Computed values

When the (100) surface of TiWO4 (I-4m2) (3.9 Å film) is calculated with AM05 (remark: doubtful: it includes the strain energy of another functional's geometry), the E$_{surf}$ is 0.8 J m-2.
We ran PBEsol on scheelite-type calcium selenate(001) surface (5.8-Å-thick slab) and found that its E$_{surf}$ is 0.4 J m-2.
We ran r2SCAN on NaCl-type ytterbium(II) sulfide(001) surface (8.5-Å-thick slab) and found that its E$_{surf}$ is 0.7 J m-2.
We ran PET-MAD-S 1.6 (machine-learned potential) on alpha-germanium(II) telluride(11$\bar{2}$0) surface (R3m, no. 160) (16.9-Å-thick slab) and found that its E$_{surf}$ is 0.3 J m-2.
We ran PBE+D3(BJ) on LaKC$_2$O$_6$(100) surface (Pmn2$_1$, no. 31) (7.7-Å-thick slab) (remark: doubtful: it includes the strain energy of another functional's geometry) and found that its E$_{surf}$ is 0.9 J m-2.
We ran LDA on hcp elemental iron(0001) surface (7.6-Å-thick slab) (remark: doubtful) and found that its E$_{surf}$ is 3.6 J m-2. In the lab, Fe (phase not stated) shows a mean surface energy of 2 J/m² (at elevated temperature).
We ran r2SCAN on hexagonal close-packed yttrium(10$\bar{1}$0) surface (15.6-Å-thick slab) and found that its E$_{surf}$ is 1.0 J m-2.
We ran SevenNet-l3i5 (machine-learned potential) on ZnAu$_3$(111) surface (Pm$\bar{3}$m, no. 221) (9.3-Å-thick slab) and found that its E$_{surf}$ is 0.6 J m-2.
When monoclinic lithium metaborate(010) surface (8.7-Å-thick slab) is calculated with r2SCAN, the E$_{surf}$ is 0.7 J m-2.
We ran PBE on Ga$_3$SbAs$_2$(11$\bar{2}$0) surface (P3m1, no. 156) (8.4-Å-thick slab) and found that its E$_{surf}$ is 0.5 J m-2.
When the (11-20) surface of PdTeSe (P3m1) (5.9 Å film) is calculated with PET-OMat-S (machine-learned potential), the E$_{surf}$ is 0.5 J m-2.
We ran PBE on the (110) face of KBiS$_2$ (potassium bismuth disulfide) (P4/mmm, no. 123) (17.8-Å-thick slab) (remark: doubtful: it includes the strain energy of another functional's geometry) and found that its E$_{surf}$ is -0.3 J m-2.